Calculated properties

formula  space group  system  theory  result  experimental value
Pb3SnTi2O9  P4/mmm  -  PBEsol  mass density 8.650 g/cm^3; mean nearest-neighbour distance 2.123 Å; cell length a 3.980 Å; unit-cell parameter c 11.88 Å; ⟨dNN⟩ (Sn site, 6-fold coordination) 2.019 Å  -
anatase TiO2  I4_1/amd  under an applied pressure of 6 GPa  r²SCAN  mass density 3.998 g/cm^3; mean nearest-neighbour distance 1.917 Å; minimum distance from Ti to any other atom 1.917 Å  TiO2 (anatase, I41/amd) at ambient pressure: density = 3.9 g/cm³ (theoretical density)
Ca3Cd  Fm-3m  -  PBE  mass density 2.902 g/cm^3; mean nearest-neighbour distance 3.510 Å; cell length a 8.105 Å; ⟨dNN⟩ (Cd site, 8-fold coordination) 3.510 Å  -
AlB2P3  P3m1  -  PBE  mass density 2.693 g/cm^3; mean nearest-neighbour distance 2.034 Å; cell length a 3.414 Å; unit-cell parameter c 8.646 Å; ⟨dNN⟩ (Al site, 4-fold coordination) 2.278 Å  -
SiGe  C2/c  -  PBEsol  mass density 3.900 g/cm^3; mean nearest-neighbour distance 2.381 Å; cell length a 7.858 Å; lattice constant b 7.858 Å; unit-cell parameter c 6.800 Å; ∠(a, c) of the conventional cell 125.2 degrees  -
Ga2ScIn3N6  C2  -  r²SCAN  mass density 7.401 g/cm^3; mean nearest-neighbour distance 2.185 Å; cell length a 5.538 Å; lattice constant b 9.554 Å; unit-cell parameter c 5.540 Å; ∠(a, c) of the conventional cell 110.3 degrees  -
Pb2ScVO6  Amm2  -  PBEsol  mass density 7.500 g/cm^3; mean nearest-neighbour distance 1.949 Å; cell length a 7.556 Å; lattice constant b 5.849 Å; unit-cell parameter c 6.075 Å; ⟨dNN⟩ (V site, 4-fold coordination) 1.741 Å  -
CoPtSi2  P2_1  -  PBEsol  mass density 10.36 g/cm^3; mean nearest-neighbour distance 2.352 Å; cell length a 4.551 Å; lattice constant b 4.639 Å; unit-cell parameter c 4.712 Å; ∠(a, c) of the conventional cell 91.46 degrees  -